Q: What does HSE06 ΔSCF give for an added Sb atom (bonded to 1 O at 1.96 Å and 2 Ge at 2.63 Å; at the Si0.75Ge0.25/SiO2 interface at the channel's lower face) at a Si dangling bond (backed by two Ge and one O) with Sb in place of the Si (charge 0; at the Si0.75Ge0.25/SiO2 interface at the channel's lower face) in a stack of Si0.75Ge0.25(001) channel strained to Si with HfO2/SiO2 as gate dielectric (remark: atoms' shifts narrowly missed their lab check; one small model of the interface; the alloy is an ordered stand-in)?
A: The difference of the Sb 3d binding energy from that of gaseous SbH3 (the solid's counted from the valence band maximum of Si0.75Ge0.25, and the gas's from the vacuum level) is -7.01 eV.

Q: What does r2SCAN give for an O vacancy with added 2 H near the interface of amorphous Al2O3 on amorphous InGa3Zn2O8 (1.2 Å into the amorphous Al2O3 from interface 1) (remark: one site in one model; one charge is only metastable; the glass itself may hold the carrier; includes a wider rearrangement of the stack; the same calculation in HSE06 missed its lab check)?
A: The transition level above valence band of amorphous InGa3Zn2O8 (+1/0) is 1.79 eV.

Q: What does r²SCAN+rVV10 give for Mg-Ti co-doped wurtzite GaN with 8.33% Mg and 8.33% Ti on the cation sites (cell and ions relaxed to zero stress, single Ga40Mg4Ti4N48 SQS cell) (remark: not checked against measurements)?
A: The electromechanical coupling kt² is 2.7 %.

Q: What does ωB97M-V//ωB97X-D3(BJ) give for gaseous H2O (name: water) (remark: not checked against measurements)?
A: The adiabatic ionization energy is 12.48 eV.

Task: estimate the PBEsol on HSE06 geometries result for an oxygen-site vacancy (VO) in monoclinic zirconium(IV) oxide in P2_1/c (charge -1, spin 1/2, on the O site with 4 Zr at a mean 2.21 Å, about C1 symmetry, nucleus: Zr with 6 O at 2.03 to 2.32 Å, 3.31 Å from the atom with the most spin) (remark: not checked against measurements; the sign means little, as η is near 1).
Answer: quadrupole coupling eQVzz/h of ⁹¹Zr -22.8 MHz

Q: What does rev-vdW-DF2 give for the reaction Ni(tmeda)Cl2* → Ni(CH3N(CH2)CH2CH2N(CH3)CH3)Cl2* + H* on Al/Ni-terminated NiAl(110) precovered with 12.2 Al per nm² (1.64 nm² cell, tmeda: tetramethylethylenediamine) (remark: this method missed its lab check on clean surfaces' barriers; only an estimate, as no saddle converged; it binds differently on the clean surface)?
A: The energy of the transition state less that on the clean surface, both relative to the gas is -0.96 eV.

Q: What does HSE06 (relaxed in HSE06) give for N occupying the oxygen site in a-InGaZnO4 (fourfold O site in the pristine host with Zn at 1.97 Å and In at 2.06, 2.20 and 2.21 Å, EF = EC, ½N2 and ½O2 as references) (remark: a learned potential made the glass; not checked against measurements, and a related check on crystals missed; one site in one model)?
A: The formation energy (charge +1) is 6.64 eV, the formation energy (charge 0) is 4.92 eV and the formation energy (charge -1) is 3.75 eV.

Q: What does RPBE//rev-vdW-DF2 give for Al(N(CH3)2)2(CH3) adsorbed on Al-terminated Al3Ti(110) (remark: the same calculation in rev-vdW-DF2 missed its lab check)?
A: The adsorption energy (negative if bound) is -1.10 eV and the formation energy (against Al(s), CH4(g), NH3(g) and H2(g)) is 3.82 eV.

Task: estimate the r²SCAN+rVV10 result for B-doped layered hexagonal AlN (4.17% of cation sites, layers held flat) (epitaxial constraint: wurtzite-phase (0001), biaxial strain -1%, single quasirandom configuration, Al46B2N48).
Answer: volume per cation site 18.37 Å³, c/a ratio 1.493 and mean in-plane stress (positive if tensile) -38.0 GPa

Q: What does rev-vdW-DF2 give for MoO2F2* → MoOF2* + O* on Mo(110) precovered with 23.2 B/nm² (simulation cell of 1.12 nm² in the surface plane) (remark: this method missed its lab check on clean surfaces' barriers; the clean surface was searched harder than the layer)?
A: The energy of the transition state less that on the clean surface, both relative to the gas is 2.76 eV.

Task: estimate the HISS result for osmium at a substitutional site (OsC) in diamond (carbon) (spin magnetic moments of 0 and 1 μB in charge states 0 and -1, respectively) (remark: such values missed their lab check).
Answer: emission width at 0 K (hole capture at charge -1) 0.25 eV

Task: estimate the r²SCAN on r²SCAN+rVV10 geometries result for an N atom (in C8H25MoN4; bonded to H, 2 C and Mo; donating an H bond to O) of reacted Mo(NMe2)4 (turned into C8H25MoN4 (with H from the slab, on O)) on amorphous Al2O3 with 7.2 OH per nm² (coverage 0.90 per nm²) (remark: one small patch, and a learned potential made the glass; the surface is metastable, as it has a lower form; other products may be lower).
Answer: Bader charge of N (ground state) -1.23 e, Bader charge of N (with the core hole, counting its charge) -1.24 e and adsorbate's gain of Bader electrons with the core hole (which overstates the charge transfer) 0.11